| Crystal | Space group | System | Method | Remark | Result |
|---|---|---|---|---|---|
| zinc-blende InP | - | N on the P site next to P on the In site (N_P–P_In), charge 0, C3v symmetry, local vibrational mode: the 7th highest of 7 found about its light atoms, shared by the defect's P and N, in a phonon gap | DFT (r2SCAN) | its lab check passed, but had no case like this; further local modes may be missing | change in harmonic vibrational frequency on ¹⁵N labelling of the ¹⁴N atom of the defect -1.0 cm^-1 |
| m-ZrO₂ | - | Nb on the Zr site next to a H interstitial defect (Nb_Zr–Hᵢ), charge +1, C1 symmetry, local vibrational mode: the 2nd highest of 2, a bend or wag of H across its bond to O | DFT (r2SCAN) | - | harmonic isotopic shift on replacing ¹⁶O with ¹⁸O at a site 0.98 Å from the defect's H -2.4 cm^-1 |
| β-Ga2O3 | C2/m | Li on Ga's site next to interstitial H, charge 0, at a 4-fold site of Ga, C1 symmetry, local vibrational mode: the 2nd highest of 2, a bend or wag of H across its bond to O | DFT (r2SCAN) | a nearby empty level may soften the modes too much; may lie within the host's longitudinal optical band | change in harmonic vibrational wavenumber on substituting ⁶Li for ⁷Li in the defect 4.7 cm^-1 |
| zinc-blende ZnS | - | Al on the Zn site next to a Zn vacancy (Al_Zn–V_Zn), charge -1, Cs symmetry, local vibrational mode: the 4th highest of 5 found about its light atoms, mostly of atoms other than the defect's Al, in a phonon gap | DFT (r2SCAN) | its lab check passed, but had no case like this; the defect has a further local mode, which wasn't calculated | isotopic shift of the harmonic frequency on replacing ³²S with ³⁴S at one site 2.21 Å from the Al atom of the defect -2.8 cm^-1 |
| monoclinic HfO₂ | - | S on the O site next to Ti on the Hf site (S_O–Ti_Hf), charge +4, at a 3-fold site of O, C1 symmetry, local vibrational mode: the highest of 2, mainly a stretch of O-S | DFT (r2SCAN) | its lab check passed, but had no case like this | Δω_harm (³²S → ³⁴S, defect S atom) -7.6 cm^-1; harmonic isotopic shift on replacing ¹⁶O with ¹⁸O at a site 1.56 Å from the defect's S -34.3 cm^-1 |
| wurtzite GaN | P63mc | Fe on Ga's site next to Li on Ga's site, charge -2, Cs symmetry, local vibrational mode: the 9th highest of 9, in a phonon gap | DFT (r2SCAN) | its lab check passed, but had no case like this | change in harmonic vibrational wavenumber on substituting ⁶Li for ⁷Li in the defect 10.0 cm^-1; isotopic shift in harmonic frequency on replacing ¹⁴N with ¹⁵N at a site 2.03 Å from the defect's Li -2.7 cm^-1 |
| α-Al₂O₃ | - | C on the Al site next to C on the Al site (C_Al–C_Al), charge -2, Ci symmetry, local vibrational mode: the 2nd highest of 5, shared by the defect's C and C | DFT (r2SCAN) | its lab check passed, but had no case like this | harmonic isotopic shift Δν of the doubly labelled ¹³C₂ defect relative to the ¹²C₂ defect -31.8 cm^-1 |
| wurtzite AlN | P63mc | B on Al's site next to interstitial N, charge -1, Cs symmetry, local vibrational mode: the 3rd highest of 3, in a phonon gap | DFT (r2SCAN) | its lab check passed, but had no case like this | change in harmonic vibrational frequency on ¹⁵N labelling of the ¹⁴N atom of the defect -2.0 cm^-1 |
| zinc-blende GaAs | - | Ga on the As site next to a H interstitial defect (Ga_As–Hᵢ), charge -1, Cs symmetry, local vibrational mode: the 2nd highest of 3 | DFT (r2SCAN) | the cell may be too small | deuterium isotopic shift Δν in the harmonic approximation (D substituted for the defect H) -259.0 cm^-1; harmonic H/D frequency ratio with the defect's H replaced by D 1.384 |
| h-BN | - | C on the B site next to N on the B site (C_B–N_B), at the measured lattice, charge 0, C1 symmetry, local vibrational mode: the only one, mainly a stretch of N-C | DFT (r2SCAN) | may lie within the host's longitudinal optical band | harmonic vibrational frequency shift on substituting ¹³C for the defect's ¹²C -28.8 cm^-1; isotopic shift in harmonic frequency on replacing ¹⁴N with ¹⁵N at a site 1.28 Å from the defect's C -17.1 cm^-1 |
| 2H-WS2 | P63/mmc | N on S's site next to a vacancy of W, 2H polytype, at the measured lattice, charge 0, Cs symmetry, local vibrational mode: the 2nd highest of 2 | DFT (r2SCAN) | - | change in harmonic vibrational frequency on ¹⁵N labelling of the ¹⁴N atom of the defect -14.3 cm^-1 |
| hexagonal La₂O₃ | #164 | Si on the La site next to a H interstitial defect (Si_La–Hᵢ), charge -2, C1 symmetry, local vibrational mode: the 2nd highest of 5 | DFT (r2SCAN) | the structure may be metastable in r2SCAN | harmonic isotopic shift on replacing ¹⁶O with ¹⁸O at a site 1.71 Å from the defect's Si -1.1 cm^-1 |